Calculations on Mg7Zn3 (No. 12) with r²SCAN (remark: metallic, and in good metals electrons carry most of the heat) yield a bulk/shear modulus ratio of 2.81, a longitudinal acoustic velocity of 4.70 km/s, a transverse acoustic velocity of 2.31 km/s, an average sound velocity of 2.59 km/s, a Debye temperature of 287 K and an amorphous limit of the lattice thermal conductivity of 0.72 W/m·K. Measurements on Mg7Zn3 (amorphous, metallic glass) find a Debye temperature of 327 K (296 K, high-temperature limit, from second moment of generalized frequency distribution, inelastic neutron scattering). With r2SCAN+rVV10, we obtain for HgCdTeSe (R3m) a bulk/shear modulus ratio of 3.57, a longitudinal acoustic velocity of 3.09 km/s, a transverse acoustic velocity of 1.40 km/s, an average sound velocity of 1.57 km/s, a Debye temperature of 148 K and an amorphous limit of the lattice thermal conductivity of 0.33 W/m·K. Calculations on Ba2YGaS5 (No. 2) with r2SCAN+rVV10 yield a bulk/shear modulus ratio of 1.71, a longitudinal acoustic velocity of 4.27 km/s, a transverse acoustic velocity of 2.45 km/s, an average sound velocity of 2.72 km/s, a Debye temperature of 273 K and an amorphous limit of the lattice thermal conductivity of 0.58 W/m·K. Calculations on BaSrCuSi3 (No. 69) with r²SCAN (remark: metallic, and in good metals electrons carry most of the heat) yield a bulk/shear modulus ratio of 1.30, a longitudinal acoustic velocity of 5.44 km/s, a transverse acoustic velocity of 3.35 km/s, an average sound velocity of 3.70 km/s, a Debye temperature of 382 K and an amorphous limit of the lattice thermal conductivity of 0.81 W/m·K. With r2SCAN+rVV10, we obtain for AuGa2Te4 (No. 111) (remark: metallic, and in good metals electrons carry most of the heat) a bulk/shear modulus ratio of 3.00, a longitudinal acoustic velocity of 2.95 km/s, a transverse acoustic velocity of 1.42 km/s, an average sound velocity of 1.59 km/s, a Debye temperature of 152 K and an amorphous limit of the lattice thermal conductivity of 0.33 W/m·K. With r2SCAN+U, we obtain for NaCrP2O7 (P21/c) a bulk/shear modulus ratio of 1.56, a longitudinal acoustic velocity of 7.05 km/s, a transverse acoustic velocity of 4.15 km/s, an average sound velocity of 4.60 km/s, a Debye temperature of 608 K and an amorphous limit of the lattice thermal conductivity of 1.7 W/m·K. With r2SCAN+rVV10, we obtain for Y8Sb3PTe4 (No. 166) (remark: metallic, and in good metals electrons carry most of the heat) a bulk/shear modulus ratio of 1.67, a longitudinal acoustic velocity of 4.56 km/s, a transverse acoustic velocity of 2.63 km/s, an average sound velocity of 2.92 km/s, a Debye temperature of 285 K and an amorphous limit of the lattice thermal conductivity of 0.59 W/m·K. With r²SCAN, we obtain for Y2W2O9 (No. 14) a bulk/shear modulus ratio of 2.31, a longitudinal acoustic velocity of 5.47 km/s, a transverse acoustic velocity of 2.86 km/s, an average sound velocity of 3.20 km/s, a Debye temperature of 415 K and an amorphous limit of the lattice thermal conductivity of 1.2 W/m·K. With r²SCAN, we obtain for WCrAl2 (No. 99) (remark: metallic, and in good metals electrons carry most of the heat) a bulk/shear modulus ratio of 1.56, a longitudinal acoustic velocity of 6.34 km/s, a transverse acoustic velocity of 3.73 km/s, an average sound velocity of 4.13 km/s, a Debye temperature of 509 K and an amorphous limit of the lattice thermal conductivity of 1.3 W/m·K. With r²SCAN, we obtain for Mn2ZrAl (No. 225) (remark: metallic, and in good metals electrons carry most of the heat) a bulk/shear modulus ratio of 1.73, a longitudinal acoustic velocity of 5.08 km/s, a transverse acoustic velocity of 2.90 km/s, an average sound velocity of 3.23 km/s, a Debye temperature of 380 K and an amorphous limit of the lattice thermal conductivity of 0.95 W/m·K. With r²SCAN, we obtain for Nb4GaGe (No. 124) (remark: metallic, and in good metals electrons carry most of the heat) a bulk/shear modulus ratio of 1.86, a longitudinal acoustic velocity of 6.15 km/s, a transverse acoustic velocity of 3.44 km/s, an average sound velocity of 3.83 km/s, a Debye temperature of 443 K and an amorphous limit of the lattice thermal conductivity of 1.1 W/m·K. With r2SCAN+rVV10, we obtain for C9H6FNO3S (P-1) a bulk/shear modulus ratio of 2.41, a longitudinal acoustic velocity of 3.51 km/s, a transverse acoustic velocity of 1.81 km/s, an average sound velocity of 2.03 km/s, a Debye temperature of 278 K and an amorphous limit of the lattice thermal conductivity of 0.84 W/m·K. Calculations on PdPtAuB (No. 160) with r²SCAN (remark: metallic, and in good metals electrons carry most of the heat) yield a bulk/shear modulus ratio of 4.12, a longitudinal acoustic velocity of 3.89 km/s, a transverse acoustic velocity of 1.67 km/s, an average sound velocity of 1.88 km/s, a Debye temperature of 230 K and an amorphous limit of the lattice thermal conductivity of 0.68 W/m·K. With r²SCAN, we obtain for AgBS2 (I-42d) a bulk/shear modulus ratio of 3.72, a longitudinal acoustic velocity of 5.34 km/s, a transverse acoustic velocity of 2.38 km/s, an average sound velocity of 2.68 km/s, a Debye temperature of 316 K and an amorphous limit of the lattice thermal conductivity of 0.88 W/m·K. With r²SCAN, we obtain for Sr2Al(CO3)F5 (No. 14) a bulk/shear modulus ratio of 2.14, a longitudinal acoustic velocity of 5.32 km/s, a transverse acoustic velocity of 2.86 km/s, an average sound velocity of 3.19 km/s, a Debye temperature of 406 K and an amorphous limit of the lattice thermal conductivity of 1.1 W/m·K. Calculations on BaV4O8 (No. 12) with r2SCAN+U yield a bulk/shear modulus ratio of 2.28, a longitudinal acoustic velocity of 5.52 km/s, a transverse acoustic velocity of 2.90 km/s, an average sound velocity of 3.25 km/s, a Debye temperature of 396 K and an amorphous limit of the lattice thermal conductivity of 1.1 W/m·K. With r²SCAN, we obtain for Cr3SiB4 (Pmmm) (remark: metallic, and in good metals electrons carry most of the heat) a bulk/shear modulus ratio of 1.58, a longitudinal acoustic velocity of 9.45 km/s, a transverse acoustic velocity of 5.54 km/s, an average sound velocity of 6.14 km/s, a Debye temperature of 901 K and an amorphous limit of the lattice thermal conductivity of 2.8 W/m·K. Calculations on Fe2NiPt (No. 139) with r²SCAN (remark: metallic, and in good metals electrons carry most of the heat) yield a bulk/shear modulus ratio of 2.62, a longitudinal acoustic velocity of 5.01 km/s, a transverse acoustic velocity of 2.52 km/s, an average sound velocity of 2.82 km/s, a Debye temperature of 361 K and an amorphous limit of the lattice thermal conductivity of 1.0 W/m·K. With r2SCAN+U, we obtain for Fe9Ti7O24 (P1) a bulk/shear modulus ratio of 2.67, a longitudinal acoustic velocity of 7.59 km/s, a transverse acoustic velocity of 3.80 km/s, an average sound velocity of 4.26 km/s, a Debye temperature of 578 K and an amorphous limit of the lattice thermal conductivity of 1.8 W/m·K. With r2SCAN+U, we obtain for La2MgMoO6 (P-1) a bulk/shear modulus ratio of 2.33, a longitudinal acoustic velocity of 6.08 km/s, a transverse acoustic velocity of 3.18 km/s, an average sound velocity of 3.56 km/s, a Debye temperature of 454 K and an amorphous limit of the lattice thermal conductivity of 1.3 W/m·K. With r2SCAN+U, we obtain for FeScIn2O6 (No. 146) a bulk/shear modulus ratio of 2.40, a longitudinal acoustic velocity of 6.93 km/s, a transverse acoustic velocity of 3.59 km/s, an average sound velocity of 4.02 km/s, a Debye temperature of 525 K and an amorphous limit of the lattice thermal conductivity of 1.5 W/m·K. With r2SCAN+rVV10, we obtain for Y6CuTe5 (No. 12) (remark: metallic, and in good metals electrons carry most of the heat) a bulk/shear modulus ratio of 1.62, a longitudinal acoustic velocity of 4.23 km/s, a transverse acoustic velocity of 2.46 km/s, an average sound velocity of 2.73 km/s, a Debye temperature of 266 K and an amorphous limit of the lattice thermal conductivity of 0.55 W/m·K. Calculations on Ba3NiC4 (No. 12) with r²SCAN (remark: metallic, and in good metals electrons carry most of the heat) yield a bulk/shear modulus ratio of 2.61, a longitudinal acoustic velocity of 3.67 km/s, a transverse acoustic velocity of 1.85 km/s, an average sound velocity of 2.07 km/s, a Debye temperature of 223 K and an amorphous limit of the lattice thermal conductivity of 0.54 W/m·K. Calculations on KSrBi (No. 62) with r2SCAN+rVV10 yield a bulk/shear modulus ratio of 1.95, a longitudinal acoustic velocity of 2.72 km/s, a transverse acoustic velocity of 1.50 km/s, an average sound velocity of 1.67 km/s, a Debye temperature of 144 K and an amorphous limit of the lattice thermal conductivity of 0.27 W/m·K.